Calculated properties

r2SCAN meta-GGA predicts that MgTiF6 (magnesium hexafluorotitanate) (Fm-3m) (remark: without LO-TO splitting) has a highest Γ-point phonon frequency of 681 1/cm.

PET-OMat-S (machine-learned potential) gives In2Ga4P3Bi3 (P3m1) (remark: without LO-TO splitting) a highest Γ-point phonon frequency of 316 1/cm.

DFT (PBEsol) predicts that Ag2MgGeSe4 (I-4) (uniaxial strain ε = +0.8% along [100]) (remark: without LO-TO splitting) has a highest Γ-point phonon frequency of 276 1/cm.

DFT-LDA predicts that PtAg5 (Pmmm) (remark: without LO-TO splitting) has a highest Γ-point phonon frequency of 203 1/cm.